## bare Ru(0001) as against amorphous Al2O3 with 7.2 × 10¹⁴ OH/cm², initial uptake of tricarbonyl(trimethylenemethane)ruthenium after the inhibitor (dimethylamino)trimethylsilane (100 Pa; a layer with a one-molecule gap in each cell wherever it stays), precursor pressure of 10 Pa
transition-state theory on optB88-vdW//r2SCAN+rVV10 (no better than guessing on published processes) results
remark: r2SCAN+rVV10 missed its lab check on sticking probabilities; first steps on ideal surfaces, not a film's selectivity; one patch of a glass that a learned potential made; the slab has a lower form; this approach missed its lab check on selectivity; uptake on Ru(0001) may be too high
log10(R_Ru(0001)/R_Al2O3) for uptake at 150 °C: 10.7